{"compound": "hydroxylated monoclinic HfO2(-111), with 2.3 terminal OH and 2.3 bridging OH per nm²", "system": "N atom (in C3H9HfNO; bonded to 2 C and Hf) of the adsorbed product of the step (O)2Hf(NEtMe)2* + H2O → (O)2Hf(NEtMe)(OH)* + HNEtMe (earlier: Hf(NEtMe)4 binds at O-H and loses NEtMe as HNEtMe, then the grafted group loses NEtMe as HNEtMe to another O-H), coverage 0.76 per nm²", "method": "r²SCAN+rVV10", "remark": "the product may have lower forms", "bond distance R(N–C) [Å]": 1.45, "bond distance R(N–Hf) [Å]": 2.02, "Δz above the uppermost heavy atom of the adsorbate-free surface [Å]": 2.4}
{"compound": "Mo(110) (clean surface)", "system": "N atom (bonded to 2 C and Ta, and to Mo of the surface; one of 3 alike) of intact adsorbed Ta(NMe2)5, coverage 0.89 per nm²", "method": "r²SCAN+rVV10", "remark": "partly dissociated, with a bond stretched by over 18%; at best metastable, as a reacted form is lower", "bond distance R(N–C) [Å]": 1.46, "bond distance R(N–Ta) [Å]": 2.19, "nitrogen–molybdenum bond distance to the surface [Å]": 2.30, "Δz above the uppermost heavy atom of the adsorbate-free surface [Å]": 2.4}
{"compound": "Ir(111) (clean surface)", "system": "N atom (in C2H6N; bonded to 2 C, and to 2 Ir of the surface) of the adsorbed product of the step Hf(NMe2)4 → Hf(NMe2)3* + NMe2*, coverage 0.98 per nm²", "method": "r²SCAN+rVV10", "remark": "the product may have lower forms", "bond distance R(N–C) [Å]": 1.47, "shortest N–Ir bond length to the surface [Å]": 2.10, "longest adsorbate–surface N–Ir bond [Å]": 2.22, "Δz above the uppermost heavy atom of the adsorbate-free surface [Å]": 1.8}
{"compound": "hydroxylated monoclinic ZrO2(-111), with 4.5 bridging OH per nm²", "system": "N atom (in C12H33HfN4; bonded to 2 C and Hf; one of 2 alike) of reacted Hf(NEtMe)4 (turned into C12H33HfN4 (with H from the slab, on O and Zr)), coverage 0.75 per nm²", "method": "r²SCAN+rVV10", "remark": "other products may be lower", "bond distance R(N–C) [Å]": 1.46, "bond distance R(N–Hf) [Å]": 2.09, "Δz above the uppermost heavy atom of the adsorbate-free surface [Å]": 3.5}
{"compound": "bare TiN(100)", "system": "N atom (in C4H12NSi; bonded to 2 C and Si, and to Ti of the surface) of the adsorbed product of the step SiMe2(NMe2)2 → SiMe2(NMe2)* + NMe2*, coverage 0.86 per nm²", "method": "r²SCAN+rVV10", "remark": "the product may have lower forms", "bond distance R(N–C) [Å]": 1.47, "bond distance R(N–Si) [Å]": 1.89, "nitrogen–titanium bond distance to the surface [Å]": 2.32, "Δz above the uppermost heavy atom of the adsorbate-free surface [Å]": 2.3}
{"compound": "clean AlN(10-10) surface", "system": "N atom (bonded to 2 C and Si) of intact adsorbed SiH(NMe2)3, coverage 1.08 per nm²", "method": "r²SCAN+rVV10", "remark": "at best metastable, as a reacted form is lower", "bond distance R(N–C) [Å]": 1.45, "bond distance R(N–Si) [Å]": 1.71, "Δz above the uppermost heavy atom of the adsorbate-free surface [Å]": 4.4}
{"compound": "dried amorphous SiO2 substrate with exposed, strained silicon sites and 1.4 × 10¹⁴ free OH groups per cm²", "system": "N atom (bonded to 2 C and Si, and to Si of the surface) of intact adsorbed SiMe3(NEt2), coverage 0.69 per nm²", "method": "r²SCAN+rVV10", "remark": "one small patch, and a learned potential made the glass; the surface is metastable, as it has a lower form", "bond distance R(N–C) [Å]": 1.52, "bond distance R(N–Si) [Å]": 1.87, "nitrogen–silicon bond distance to the surface [Å]": 2.00, "Δz above the uppermost heavy atom of the adsorbate-free surface [Å]": 0.5}
{"compound": "zinc-blende silicon carbide", "system": "N interstitial, 3C polytype, charge +2, C2v symmetry", "method": "DFT (r2SCAN)", "bond length r(N–C) in the defect centre [Å]": 1.272, "net integrated spin magnetization [Bohr magnetons]": 1}
{"compound": "clean GaN(10-10) surface", "system": "N atom (in C6H18HfN3; bonded to 2 C and Hf, and to Ga of the surface; one of 2 alike) of the adsorbed product of the step Hf(NMe2)4 → Hf(NMe2)3* + NMe2*, coverage 1.01 per nm²", "method": "r²SCAN+rVV10", "remark": "the product may have lower forms", "bond distance R(N–C) [Å]": 1.48, "bond distance R(N–Hf) [Å]": 2.28, "nitrogen–gallium bond distance to the surface [Å]": 2.04, "Δz above the uppermost heavy atom of the adsorbate-free surface [Å]": 1.8}
{"compound": "clean GaAs(110) surface", "system": "N atom (in C6H18HfN3; bonded to 2 C and Hf; one of 2 alike) of the adsorbed product of the step Hf(NMe2)4 → Hf(NMe2)3* + NMe2*, coverage 0.74 per nm²", "method": "r²SCAN+rVV10", "remark": "the product may have lower forms", "bond distance R(N–C) [Å]": 1.45, "bond distance R(N–Hf) [Å]": 1.99, "Δz above the uppermost heavy atom of the adsorbate-free surface [Å]": 2.7}
{"compound": "clean RuAl(110) surface", "system": "N atom (in C4H12N2Si; bonded to 2 C and Si, and to Al of the surface) of reacted SiH2(NMe2)2 (split into C4H12N2Si (on Al and Ru) and 2 × H (on Ru)), coverage 1.00 per nm²", "method": "r²SCAN+rVV10", "remark": "other products may be lower", "bond distance R(N–C) [Å]": 1.47, "bond distance R(N–Si) [Å]": 1.83, "nitrogen–aluminum bond distance to the surface [Å]": 2.18, "Δz above the uppermost heavy atom of the adsorbate-free surface [Å]": 2.3}
{"compound": "bare Ru(0001)", "system": "N atom (in C2H6NSi; bonded to 2 C and Si) of reacted SiH3(NMe2) (split into C2H6NSi (on Ru) and 3 × H (on Ru)), coverage 0.99 per nm²", "method": "r²SCAN+rVV10", "remark": "other products may be lower", "bond distance R(N–C) [Å]": 1.45, "bond distance R(N–Si) [Å]": 1.69, "Δz above the uppermost heavy atom of the adsorbate-free surface [Å]": 3.5}
{"compound": "clean Si(100)-p(2×2) with buckled dimers", "system": "N atom (in C9H17HfN2; bonded to 2 C and Hf) of the adsorbed product of the step HfCp(NMe2)3 → Hf(C5H5)(NMe2)2* + NMe2*, coverage 0.85 per nm²", "method": "r²SCAN+rVV10", "remark": "the product may have lower forms", "bond distance R(N–C) [Å]": 1.45, "bond distance R(N–Hf) [Å]": 2.02, "Δz above the uppermost heavy atom of the adsorbate-free surface [Å]": 2.9}
{"compound": "gaseous bis(tert-butylimido)bis(dimethylamido)tungsten (W(NtBu)2(NMe2)2)", "system": "N atom (bonded to C and W; one of 2 alike), isolated molecule", "method": "r²SCAN+rVV10", "bond distance R(N–C) [Å]": 1.44, "bond distance R(N–W) [Å]": 1.77}
{"compound": "bare wurtzite ZnO(10-10)", "system": "N atom (in C6H18HfN3; bonded to 2 C and Hf, and to Zn of the surface; one of 2 alike) of the adsorbed product of the step Hf(NMe2)4 → Hf(NMe2)3* + NMe2*, coverage 0.75 per nm²", "method": "r²SCAN+rVV10", "remark": "the product may have lower forms", "bond distance R(N–C) [Å]": 1.47, "bond distance R(N–Hf) [Å]": 2.23, "nitrogen–zinc bond distance to the surface [Å]": 2.03, "Δz above the uppermost heavy atom of the adsorbate-free surface [Å]": 2.0}
{"compound": "bare α-Al2O3(0001)", "system": "N atom (in C3H8N; bonded to 2 C, and to Al of the surface) of the adsorbed product of the step Hf(NEtMe)4 → Hf(NEtMe)3* + NEtMe*, coverage 0.73 per nm²", "method": "r²SCAN+rVV10", "remark": "the product may have lower forms", "bond distance R(N–C) [Å]": 1.44, "nitrogen–aluminum bond distance to the surface [Å]": 1.82, "Δz above the uppermost heavy atom of the adsorbate-free surface [Å]": 2.4}
{"compound": "clean MgO(100) surface", "system": "N atom (bonded to 2 C and Zr) of intact adsorbed Zr(NEtMe)4, coverage 0.71 per nm²", "method": "r²SCAN+rVV10", "bond distance R(N–C) [Å]": 1.45, "bond distance R(N–Zr) [Å]": 2.12, "Δz above the uppermost heavy atom of the adsorbate-free surface [Å]": 4.8}
{"compound": "bare NiSi(010), in the setting Pnma, whose b is the shortest axis", "system": "N atom (bonded to 2 C and Si, and to Si of the surface) of intact adsorbed SiH3(NiPr2), coverage 0.89 per nm²", "method": "r²SCAN+rVV10", "remark": "the thin slab distorts; the surface is metastable, as it has a lower form", "bond distance R(N–C) [Å]": 1.52, "bond distance R(N–Si) [Å]": 1.84, "nitrogen–silicon bond distance to the surface [Å]": 2.17, "Δz above the uppermost heavy atom of the adsorbate-free surface [Å]": 2.3}
{"compound": "gaseous (cyclopentadienyl)tris(dimethylamido)hafnium (HfCp(NMe2)3)", "system": "N atom (bonded to 2 C and Hf; one of 3 alike), isolated molecule", "method": "r²SCAN+rVV10", "bond distance R(N–C) [Å]": 1.45, "bond distance R(N–Hf) [Å]": 2.04}
{"compound": "clean CoSi2(111) surface with Si–Co–Si trilayer termination", "system": "N atom (bonded to 2 C and Zr, and to Si of the surface; one of 3 alike) of intact adsorbed ZrCp(NMe2)3, coverage 0.91 per nm²", "method": "r²SCAN+rVV10", "bond distance R(N–C) [Å]": 1.48, "bond distance R(N–Zr) [Å]": 2.38, "nitrogen–silicon bond distance to the surface [Å]": 1.88, "Δz above the uppermost heavy atom of the adsorbate-free surface [Å]": 2.0}
{"compound": "clean NiAl(110) surface", "system": "N atom (bonded to 2 C and Ti; one of 2 alike) of intact adsorbed Ti(NMe2)4, coverage 1.08 per nm²", "method": "r²SCAN+rVV10", "bond distance R(N–C) [Å]": 1.45, "bond distance R(N–Ti) [Å]": 1.90, "Δz above the uppermost heavy atom of the adsorbate-free surface [Å]": 3.8}
{"compound": "amorphous Si3N4 with 4.3 NH2 and 4.3 NH per nm²", "system": "N atom (bonded to 2 C and Zr; one of 3 alike) of intact adsorbed Zr(NMe2)4, coverage 0.86 per nm²", "method": "r²SCAN+rVV10", "remark": "one small patch, and a learned potential made the glass; the surface is metastable, as it has a lower form; partly dissociated, with a bond stretched by over 18%; a bond of the surface opens", "bond distance R(N–C) [Å]": 1.45, "bond distance R(N–Zr) [Å]": 2.08, "Δz above the uppermost heavy atom of the adsorbate-free surface [Å]": 3.3}
{"compound": "bare Ge(100), with buckled dimers (p(2×2))", "system": "N atom (in C2H6N; bonded to 2 C, and to Ge of the surface) of the adsorbed product of the step Hf(NMe2)4 → Hf(NMe2)3* + NMe2*, coverage 0.78 per nm²", "method": "r²SCAN+rVV10", "remark": "the product may have lower forms", "bond distance R(N–C) [Å]": 1.45, "nitrogen–germanium bond distance to the surface [Å]": 1.88, "Δz above the uppermost heavy atom of the adsorbate-free surface [Å]": 1.3}
{"compound": "diamond (carbon)", "system": "N interstitial, charge +1, C2 but nearly C2v symmetry", "method": "PBEsol at r²SCAN's lattice", "d_min(N–C) at the defect [Å]": 1.262}